DFT results

Crystal; Case; Functional; Remark; Result
Cu2O(100) with a bridging OH density of 5.6 nm⁻², as a model of the native oxide on Cu; "tetrakis(dimethylamido)hafnium adsorbed on a full inhibitor layer of bis(dimethylamino)dimethylsilane (bound by SiMe2(NMe2)2 + H* → SiC4H12N* + C2H7N; 1.4 per nm²), less one molecule per cell,, in-plane cell area 1.43 nm²"; r²SCAN+rVV10; -; "closest approach of the molecule's N to any surface H atom 1.77 Å; closest approach of the molecule's Hf to any surface O atom 2.40 Å; Hf height of the precursor above the pristine layer's top heavy atom -0.5 Å; adsorbate net charge from Bader analysis 0.05 e"
non-crystalline SiO2 with 4.1 surface OH groups per square nanometer; (tert-butyl)(dimethylamino)dimethylsilane adsorbed, in-plane cell area 1.45 nm²; r²SCAN+rVV10; "one patch of a glass that a learned potential made; the slab has a lower form"; "closest approach of the molecule's N to any surface H atom 1.64 Å; largest Si-N bond stretch on adsorption 4 %; adsorbate net charge from Bader analysis 0.11 e"
amorphous Ta2O5 with 4.7 OH per nm²; "tetrakis(dimethylamido)hafnium adsorbed on a full inhibitor layer of bis(dimethylamino)dimethylsilane (bound by SiMe2(NMe2)2 + H* → SiC4H12N* + C2H7N; 3.1 per nm²), less one molecule per cell,, 1.27 nm² cell"; r²SCAN+rVV10; "one patch of a glass that a learned potential made; the slab has a lower form"; "closest approach of the molecule's N to any surface H atom 1.56 Å; Hf height of the precursor above the pristine layer's top heavy atom -0.9 Å; adsorbate net charge from Bader analysis 0.13 e"
Si0.5Ge0.5(100), with OH on each dimer's Si and H on its Ge, on alternate sides of the row; (dimethylamino)trimethylsilane adsorbed, in-plane cell area 1.22 nm²; r²SCAN+rVV10; one random arrangement of the alloy; closest approach of the molecule's N to any surface H atom 1.64 Å
amorphous Si3N4 film surface with NH2 and NH site densities of 4.3 and 4.3 nm⁻², respectively; "tetrakis(dimethylamido)hafnium adsorbed on a full inhibitor layer of butylamine (bound by BuNH2 → C4H11N*; 1.7 per nm²), less one molecule per cell,, in-plane cell area 1.16 nm²"; r²SCAN+rVV10; "one patch of a glass that a learned potential made; the slab has a lower form"; "closest approach of the molecule's N to any surface H atom 2.03 Å; closest approach of the molecule's Hf to any surface N atom 2.39 Å; Hf height of the precursor above the pristine layer's top heavy atom -1.2 Å; adsorbate net charge from Bader analysis -0.07 e"